Computed values

Formula & Symmetry & System & Functional & Remark & Result \\
\hline
beta-Ga$_2$O$_3$ & C2/m & Pd replacing Ga, charge -1, spin 1, on the Ga site with 6 O at a mean 2.00 Å, about Cs symmetry, nucleus: Ga with 4 O at 1.84 Å, 3.29 Å from the atom with the most spin & PBEsol on HSE06 geometries & the sign means little, as η is near 1 & ⁶⁹Ga quadrupolar coupling constant C$_Q$ -20.8 MHz \\
GaN & - & pair made of a Ga vacancy and Be replacing Ga, charge -1, spin 3/2, about C1 symmetry, nucleus: Ga with 4 N at 1.93 to 1.97 Å, 1.93 Å from the atom with the most spin & HSE & - & ⁶⁹Ga quadrupolar coupling constant C$_Q$ -10.3 MHz; η$_{EFG}$ 0.67; Voronoi spin population of the atom -0.002 electrons; l = 0 projected spin population in the atom's PAW sphere -0.006 electrons; local p-channel spin population (PAW-sphere projection) -0.011 electrons; d contribution to the site's PAW-sphere spin magnetisation 0.011 electrons \\